Calculated properties

PBEsol ΔSCF on r2SCAN+rVV10 geometries gives a C atom (bonded to O and 2 C) of gaseous 4-methylamino-3-penten-2-one (Hacnac) (isolated-molecule calculation) a core-level C 1s binding energy (from the vacuum level, calibrated to one measured line) of 291.84 eV and a core-level C 1s binding-energy shift (relative to C bonded to 4 H in gaseous CH4) of 1.00 eV.
rev-vdW-DF2 gives CH₃(ads) on Pt(111) a shortest bond from adsorbate C to surface Pt of 2.07 Å and a C-H bond length within the adsorbate of 1.10 Å.